DFT results

Formula	Symmetry	Method	Result
CrRh3Zn2	Cmmm	DFT (r2SCAN)	highest spin moment in any atom-centred sphere 2.52 μB
HfTaIr₆	P4/mmm	DFT (r2SCAN)	electronic DOS at the Fermi energy 0.44 per eV per atom
AcCoIO₆	P312	DFT (r2SCAN)	EFG tensor eigenvalue V_zz for Co 11.0 ×10²¹ V/m²; asymmetry parameter of the electric field gradient at Co 0.29; magnitude of e²qQ/h at the Co site 112 MHz; highest Co NQR frequency 23.8 MHz; EFG tensor eigenvalue V_zz for Ac -25.0 ×10²¹ V/m²; asymmetry parameter of the electric field gradient at Ac 0.05
Cs₂Tb₂HfTe₆	C2/m	r2SCAN+rVV10	cell volume per atom 40 A^3/atom
Er₂Cu(SO₄)₂(TeO₃)₂	P-1	r2SCAN+U	avg. Bader charge (Er) 2.32 e; avg. Bader charge (Cu) 1.27 e; avg. Bader charge (Te) 2.43 e; avg. Bader charge (S) 4.09 e; avg. Bader charge (O) -1.35 e
Mg2NbPt3	P4/mmm	DFT (r2SCAN)	interband ε_2 at 3 eV 14; interband ε_2 at 5 eV 7.6
Cs₂Bi₂Ga₂O₇	P-3m1	r2SCAN shifted to the HSE06 gap	ordinary-ray index of refraction at a wavelength of 589 nm 1.88; refractive index n in the crystallographic c direction at λ = 589 nm 1.84
Cu₃As₄O₆F₆	Cm	DFT (r2SCAN)	energy above the ground-state hull 48 meV/atom; cohesive energy 3.89 eV atom⁻¹; ρ_calc 4.72 g cm⁻³
KGdBeS₃	Cmcm	DFT (r2SCAN)	VB1–VB2 splitting in the spin channel of the VBM 0.00 eV
SrY₅Te₆	C2/m	r2SCAN+rVV10	shear elastic modulus 28.3 GPa; modulus of elasticity 73.8 GPa; Poisson's ratio ν 0.30; ρ_calc 6.00 g cm⁻³; bulk modulus under hydrostatic loading 62.4 GPa; universal anisotropy 4.2
LiCoInF6	P42nm	r2SCAN+U	bulk elastic modulus 77 GPa
ordered Hf₀.₂₅Zr₀.₇₅P	P3m1	DFT (r2SCAN)	bulk elastic modulus 144 GPa
Sc₆RuIr₅	Cmmm	DFT (r2SCAN)	wavelength of the dip in reflectivity 420 nm; reflectance R(λ_dip) 32 %
Ti₆IrPd	I4/mmm	DFT (r2SCAN)	interband ε_2 at 0.5 eV 101; interband ε_2 at 0.75 eV 47; interband ε_2 at 1 eV 44; interband ε_2 at 1.25 eV 37; interband ε_2 at 1.5 eV 33; interband ε_2 at 2 eV 20
SrMgGa₂Al₂	P-3m1	DFT (r2SCAN)	interband ε_2 at 3 eV 13; interband ε_2 at 5 eV 7.2
Ni₂PtBi₆	P-31m	r2SCAN+rVV10	electronic DOS at the Fermi energy 0.42 per eV per atom
CsNS₂O₄F₂	P2₁/c	DFT (r2SCAN)	formation enthalpy -1.5 eV atom⁻¹
LaRhPdSn2	P21/m	DFT (r2SCAN)	bandwidth of hyperbolic dispersion 0.00 eV; average interband ε₂ between 800 and 2500 nm 36
Na₂PtIr₂S₆	C2/m	DFT (r2SCAN)	conduction-band effective mass 0.88 m_0
Ca₃Ag₂Al₄	C2/m	DFT (r2SCAN)	Ag 4d electron count per atom (filled states) 9.8; centroid of the occupied Ag 4d PDOS (E_F = 0) -5.09 eV; Al 3p electron count per atom (filled states) 2.8; centroid of the occupied Al 3p PDOS (E_F = 0) -1.98 eV
Ti2NbCo	P4/mmm	DFT (r2SCAN)	total magnetic moment per atom 0.2 μB/atom
MgHf₂Rh₄Sn	R-3m	DFT (r2SCAN)	ρ_calc 11.6 g cm⁻³
AgI₂Br	P2₁/c	r2SCAN+rVV10	Ag–Br nearest-neighbor distance 2.71 Å; first-neighbor distance r(I–I) 2.83 Å
C₁₃H₃₂Br₂N₂O₂	P1	r2SCAN+rVV10	bulk elastic modulus 12 GPa